First-principles data

r2SCAN meta-GGA gives Ag_Ti (site 2 of 3) in Ti6HfSiC4 in P-6m2 (1 in 24) a substitution energy E_sub of 3.16 eV.
DFT (PBEsol) gives a (100) surface slab of SnPd2La2 (about 12 Å thick (on the ordered crystal's own axes)) a near-Fermi-level density of states (DOS, window half-width ≈ 0.2 eV) of 0.557 states/eV per atom.
rVV10 gives a neutral S vacancy (site 1 of 6) in Ge3Bi2S6 in R3m (33-atom cell) a near-Fermi-level density of states (DOS, window half-width ≈ 0.4 eV) of 0.258 states/eV per atom.
PET-OMat-S (machine-learned potential) gives Ir5CoNb2 in I4/mmm a G_Hill of 179.2 GPa, a polycrystalline Young's modulus (Hill) of 445.6 GPa, a maximum zone-centre vibrational frequency of the computational cell of 204.9 cm⁻¹, an alloy formation enthalpy from the Pm-3m parent compounds NbIr3 and NbCo3 of 9.997 meV per atom, a polycrystalline Poisson's ratio ν (Hill average) of 0.243 and a longitudinal sound velocity vl (polycrystalline) of 5.575 km s⁻¹.
HSE06 hybrid DFT predicts that neutral O_i in FeNaFr2Cl6 in Fm-3m (30-atom cell, from the pure elements) (remark: doubtful: it includes the strain energy of another functional's geometry) has an energy of formation of 2.95 eV.
r2SCAN meta-GGA predicts that neutral C_i in PbScBa2O6 in Fm-3m (30-atom cell) (remark: doubtful: the average over energy may be far from the value at the Fermi level itself, and can even change the other way) has a near-Fermi-level density of states (DOS, window half-width ≈ 0.4 eV) of 0.089 states/eV per atom.
WC predicts that Pt3Ti3Ge2Si(100) in Imm2 (6.2 Å film) (remark: doubtful: it includes the strain energy of another functional's geometry) has a specific surface energy of 2.28 J/m2.
rev-vdW-DF2 gives Ge_C (next to 6 Ti) in GaTiHfC in P-3m1 (1 in 8) (remark: doubtful: it includes the strain energy of another functional's geometry) a substitution energy E_sub of 3.05 eV.
DFT-LDA predicts that Cu5Pd4(001) in Immm (10.6 Å film) (remark: doubtful: it includes the strain energy of another functional's geometry) has a specific surface energy of 2.10 J/m2.
HSE06 hybrid DFT predicts that InNiRuZr(110) in F-43m (4.5 Å film) has a calculated band gap of 0.00 eV.
HSE06 hybrid DFT gives neutral v_N in Zr8N2O in C2/m (33-atom cell) a near-Fermi-level density of states (DOS, window half-width ≈ 0.4 eV) of 0.495 states/eV per atom.
vdW-DF3-opt2 gives K3Sb2(110) in C2/c (12.9 Å film) (remark: doubtful: it includes the strain energy of another functional's geometry) a specific surface energy of 0.28 J/m2.
r²SCAN+D3(BJ) gives Ti3Br2Cl4 in P1 (remark: doubtful) an electron band mass of 1.16 m_0.
optPBE-vdW predicts that I_Se (site 2 of 2) in Zn4SSeTe2 in R3m (1 in 6) (remark: doubtful: it includes the strain energy of another functional's geometry) has a substitution energy E_sub of 1.17 eV.
DFT (PBEsol) gives L12 InPt3(111) (6.9 Å film) a specific surface energy of 1.55 J/m2.
GW (G0W0@r²SCAN) predicts that FeSeS in P2_1/c has a calculated largest eigenvalue gap in the neighborhood of the Fermi level of 1.417 eV and a calculated energy separation between the highest filled and lowest empty states of 1.417 eV.